Calculated properties

Q: What does GGA-PBEsol give for an adsorbed Pt monomer on compressively strained W(110) (1.5%, biaxial) (remark: the same calculation in r2SCAN+rVV10 missed its lab check on metal adatoms)?
A: The E_ad, free-atom reference (negative for exothermic adsorption) is -7.106 eV.

Task: estimate the harmonic transition-state theory on r2SCAN+rVV10//rev-vdW-DF2 result for the reaction cyclo[CH2CH2CH2CHCH]* → cyclo[CH2CH2CHCHCH]* + H* on Hf/N-terminated HfN(100) (remark: the same calculation in rev-vdW-DF2 missed its lab check on barriers).
Answer: log10 k_fwd (s⁻¹) at 200 °C 4.7, log10 k_fwd (s⁻¹) at 300 °C 6.2, log10 k_fwd (s⁻¹) at 400 °C 7.2, log10 of the reverse rate constant in s⁻¹ at 300 °C, per site at unit coverages 3.2 and log10 of the reaction probability per gas-surface collision at 300 °C 0.0

Task: estimate the PBEsol ΔSCF on HSE06 geometries result for an added O atom (bonded to 3 Al at 1.80 to 1.91 Å; 2.8 Å into the amorphous Al2O3 from the interface) at interstitial O (charge -2; 2.8 Å into the amorphous Al2O3 from the interface) in a stack of a-Al₂O₃-coated a-InGa₃Zn₂O₈ (remark: atoms' shifts narrowly missed their lab check; one small model of the interface; includes a wider rearrangement of the stack).
Answer: O 1s core-electron binding energy shift (ΔCEBE), zeroed at the interior average of the amorphous Al₂O₃ film without the defect -2.30 eV, O 1s ΔBE (initial-state part, ref. mean BE inside a-Al₂O₃ without the defect) -2.11 eV and core-hole screening part of the oxygen 1s XPS peak shift from the mean position inside the defect-free amorphous Al₂O₃ layer -0.19 eV

Task: estimate the RPBE on rescaled r2SCAN geometries result for one sulfur atom captured by a single vacancy in cubic Ta [No. 229] (remark: not checked against measurements).
Answer: base-10 logarithm of the number of vacancies per host atom needed to bind half of the sulfur atoms at 100 °C -35.4, base-10 logarithm of the number of vacancies per host atom needed to bind half of the sulfur atoms at 400 °C -20.1 and base-10 logarithm of the number of vacancies per host atom needed to bind half of the sulfur atoms at 800 °C -13.1

Q: What does r²SCAN give for an O atom (neighbours Zn at 1.81 Å (which has 3 O), Zn at 1.88 Å (4 O), Zn at 2.06 Å (4 O), Zn at 2.07 Å (4 O); 2.76 Å from the defect) at an O vacancy (charge +2; the missing O was bonded to 1 In and 3 Zn; nearest metals Zn at 2.4 Å, In at 2.4 Å, Zn at 2.5 Å, Zn at 2.7 Å and Zn at 2.9 Å) in amorphous In-Zn oxide (In:Zn = 1:3) (remark: such values missed their lab check; a learned potential made the glass)?
A: The ¹⁷O quadrupolar coupling constant C_Q is 3.87 MHz and the electric field gradient asymmetry parameter is 0.52.

Task: estimate the transition-state theory on rev-vdW-DF2 on r2SCAN+rVV10 geometries result for one H2O molecule in a-LaAlO₃ (remark: not checked against measurements; a learned potential made the glass; for the intact gas, which may also react with the glass; may be too low, as a cell with no path isn't counted; uncertain by an order of magnitude or more; a real film may be far more permeable; in some cells the gas reacts beyond the saddle, or one of the path's saddles is unconfirmed, so the barrier may be too low, or a lower path may be missing).
Answer: log10 permeability, mol m⁻¹ s⁻¹ Pa⁻¹, dilute gas, 200 °C, one-cell median -34.4 and log10 permeability, mol m⁻¹ s⁻¹ Pa⁻¹, dilute gas, 400 °C, one-cell median -29.1

Task: estimate the rev-vdW-DF2 result for the reaction Al(C2H5)2(acac)* → Al(C2H5)(acac)* + C2H5* on Al-terminated Ni2Al3(10-11) (acac: acetylacetonate) (remark: this method missed its lab check).
Answer: activation barrier relative to the adsorbed reactant 0.29 eV and E_TS relative to the gas-phase reactant -2.48 eV

Q: What does LAK on r2SCAN geometries give for an In atom (bonded to 6 O at 2.15 to 2.34 Å) in amorphous InGaO_x (In/Ga = 1/1) (defect-free, quenched sample 6) (remark: such values missed their lab check, which had only other elements; a learned potential made the glass; the sign means little, as η is near 1)?
A: The ¹¹⁵In nuclear quadrupole coupling constant (C_Q) is -151 MHz.

Q: What does r²SCAN give for Si-substituted InAlP₂ (P-4m2, 6.25% of In atoms replaced, dopant density 6.8×10²⁰ cm⁻³) (ordered alloy, periodic array of neutral dopants, at the undoped r2SCAN lattice, no spin-orbit coupling) (remark: not checked against measurements; the sampled k-points may miss some valleys)?
A: The E_F − E_CBM is 0.222 eV.

Task: estimate the r2SCAN ΔSCF on r2SCAN+rVV10 geometries result for a Hf atom (in C4H13HfO4; bonded to 4 O, and to 2 O of the surface) of reacted Hf(OMe)4 (turned into C4H13HfO4 (with H from the slab, on O)) on amorphous SiO₂ with surface densities of 2.1 OSi(CH3)3 and 2.1 OH per nm² (coverage 0.69 per nm²) (remark: not checked against measurements; one small patch, and a learned potential made the glass; the surface is metastable, as it has a lower form; other products may be lower; less sure for a transition metal in a compound).
Answer: Hf 4f7/2 XPS binding-energy shift relative to the Hf with 4 O neighbours in gas-phase Hf(OMe)4 -0.74 eV, initial-state part of the Hf 4f7/2 shift (relative to Hf bonded to 4 O in gaseous Hf(OMe)4) 0.08 eV and final-state (screening) part of the Hf 4f7/2 shift (relative to Hf bonded to 4 O in gaseous Hf(OMe)4) -0.82 eV

Q: What does r²SCAN give for Ge-doped GaP (F-43m, 3.9×10²⁰ cm⁻³, 1.56% of P sites substituted) (periodic array of neutral dopants, at the undoped r2SCAN lattice, no spin-orbit coupling) (remark: not checked against measurements)?
A: The shift caused by doping in the lowest of the levels split from the top of the valence band is -0.308 eV, the spectral weight (SW) of the lowest of the levels split from the top of the valence band is 21 %, the doping shift ΔE_v of the second-lowest-energy component of the split VB edge is 0.145 eV and the SW of the 2nd-lowest VBM sublevel is 78 %.

Q: What does HISS give for cadmium-site gold (AuCd) in cubic CdTe (net spin 1 μB at charge 0 and 0 μB at charge -1) (remark: such values missed their lab check)?
A: The emission FWHM at 0 K for electron capture in charge state 0 is 0.11 eV and the emission bandwidth at 0 K for hole capture by a center of charge -1 is 0.09 eV.